Simulation summary

PBEsol predicts that neutral Cu at an interstitial site (Cu_i) in MgZn5O6 in P3m1, No. 156 (calculated in a cell of 36 atoms) has a greatest distance moved by any host atom of 1.030 angstrom.
r2SCAN gives neutral C at an interstitial site (C_i) in PtCuAl4 in R-3m, No. 166 (calculated in a cell of 24 atoms) a greatest distance moved by any host atom of 0.700 angstrom.
PBEsol gives a neutral O self-interstitial (O_i) in Cu2ScAlO4 in P2/m, No. 10 (calculated in a cell of 32 atoms) a greatest distance moved by any host atom of 0.383 angstrom.
PBEsol gives neutral Li at an interstitial site (Li_i) in Sc3InN4 in R-3m, No. 166 (calculated in a cell of 32 atoms) a greatest distance moved by any host atom of 0.313 angstrom.
PBE+D3(BJ) gives neutral Li at an interstitial site (Li_i) in 2H-tungsten diselenide in P6_3/mmc, No. 194 (+1% biaxial strain in the (0001) plane, 24-atom supercell) a greatest distance moved by any host atom of 0.075 angstrom.
PBEsol gives neutral O at an interstitial site (O_i) in zeta-Fe2N-type ditungsten carbide (calculated in a cell of 24 atoms) a greatest distance moved by any host atom of 0.424 angstrom.
PBEsol predicts that neutral C at an interstitial site (C_i) in TiNiAl4 in Amm2, No. 38 (calculated in a cell of 36 atoms) has a greatest distance moved by any host atom of 0.122 angstrom.
r2SCAN predicts that a neutral Si self-interstitial (Si_i) in GeSi9C4 in Cm, No. 8 (calculated in a cell of 42 atoms) has a greatest distance moved by any host atom of 1.221 angstrom.
PBEsol predicts that a neutral Ta self-interstitial (Ta_i) in α-tantalum hemicarbide in P-3m1, No. 164 (calculated in a cell of 27 atoms) has a greatest distance moved by any host atom of 0.273 angstrom.
PBEsol predicts that neutral F at an interstitial site (F_i) in Ga5As4Sb in Cm, No. 8 (calculated in a cell of 30 atoms) has a greatest distance moved by any host atom of 0.224 angstrom.
PBEsol predicts that neutral H at an interstitial site (H_i) in WAl12 in Im-3, No. 204 (calculated in a cell of 26 atoms) has a greatest distance moved by any host atom of 0.023 angstrom.
r2SCAN predicts that neutral H at an interstitial site (H_i) in InGa2P3 in P3m1, No. 156 (calculated in a cell of 24 atoms) has a greatest distance moved by any host atom of 0.500 angstrom.
PBE+D3(BJ) gives a neutral S self-interstitial (S_i) in NbWS2Se2 in P-6m2, No. 187 (calculated in a cell of 24 atoms) (remark: doubtful: the cells may differ in a second way, such as a distortion that only some of them made, so their differences needn't come from the stated change) a greatest distance moved by any host atom of 1.100 angstrom.
r2SCAN predicts that a neutral I self-interstitial (I_i) in Rb2O6IBr in R3m, No. 160 (calculated in a cell of 30 atoms) has a greatest distance moved by any host atom of 1.280 angstrom.
PBEsol predicts that a neutral Si self-interstitial (Si_i) in Co3NiSi8 in Cmmm, No. 65 (calculated in a cell of 24 atoms) has a greatest distance moved by any host atom of 1.923 angstrom.
PBEsol gives neutral H at an interstitial site (H_i) in SiGe in P1, No. 1 (calculated in a cell of 32 atoms) a greatest distance moved by any host atom of 0.469 angstrom.
r2SCAN predicts that a neutral Ag interstitial in Ag3As in P63/mmc (24-atom cell) has a greatest distance moved by any host atom of 0.729 angstrom.
r2SCAN predicts that neutral Xe at an interstitial site (Xe_i) in HfTi3O8 in C222, No. 21 (calculated in a cell of 36 atoms) has a greatest distance moved by any host atom of 1.489 angstrom.
PBEsol predicts that a neutral N self-interstitial (N_i) in ScAlN2 in P4/mmm, No. 123 (calculated in a cell of 32 atoms) has a greatest distance moved by any host atom of 0.655 angstrom.
PBE gives a neutral Cu self-interstitial (Cu_i) in AuCuO in Cmme, No. 67 (calculated in a cell of 24 atoms) a greatest distance moved by any host atom of 0.875 angstrom.
PBE predicts that a neutral Ta self-interstitial (Ta_i) in perovskite potassium tantalate (calculated in a cell of 40 atoms) has a greatest distance moved by any host atom of 0.619 angstrom.
r2SCAN gives a neutral C interstitial in ZrN in P63/mmc (36-atom cell) a greatest distance moved by any host atom of 0.750 angstrom.
PBE predicts that a neutral Cu interstitial in Rb3NaMg4F12 in Im-3m (40-atom cell) has a greatest distance moved by any host atom of 1.132 angstrom.
r2SCAN predicts that a neutral Se interstitial in Sn3SSeTe in P3m1 (24-atom cell) has a greatest distance moved by any host atom of 1.227 angstrom.
PBEsol gives a neutral Se self-interstitial (Se_i) in MgZn2S2Se in P3m1, No. 156 (calculated in a cell of 24 atoms) a greatest distance moved by any host atom of 0.936 angstrom.
PBE gives a neutral Al self-interstitial (Al_i) in GaAl4As5 in Cm, No. 8 (calculated in a cell of 30 atoms) a greatest distance moved by any host atom of 0.201 angstrom.
r2SCAN+D3(BJ) gives neutral H at an interstitial site (H_i) in trigonal selenium in P3_121, No. 152 (calculated in a cell of 27 atoms) a greatest distance moved by any host atom of 0.302 angstrom.
PBE+D3(BJ) gives neutral F at an interstitial site (F_i) in PtSSe in P3m1, No. 156 (calculated in a cell of 24 atoms) a greatest distance moved by any host atom of 0.126 angstrom.
PBEsol predicts that neutral H at an interstitial site (H_i) in CsCl-type ZrRu (calculated in a cell of 32 atoms) has a greatest distance moved by any host atom of 0.120 angstrom.
rev-vdW-DF2 predicts that neutral O at an interstitial site (O_i) in PdSeS in Pca2_1, No. 29 (calculated in a cell of 24 atoms) has a greatest distance moved by any host atom of 0.456 angstrom.
LDA gives a neutral Te interstitial in Cr2Te3 in R-3 (30-atom cell) a greatest distance moved by any host atom of 2.963 angstrom.
r2SCAN gives a neutral S self-interstitial (S_i) in Mg8S4Se3Te in P3m1, No. 156 (calculated in a cell of 48 atoms) a greatest distance moved by any host atom of 1.161 angstrom.